First-principles data

Task: estimate the r²SCAN result for As substituting for Si at the Σ5 (210)[001] symmetric tilt grain boundary in diamond-cubic Si (substituting for Si 3.0 Å from the boundary plane, charge +1, one solute atom per 0.99 nm²) (remark: not checked against measurements; no finite-size charge correction).
Answer: impurity segregation energy with respect to the substitutional position in bulk Si (negative = attractive) 0.01 eV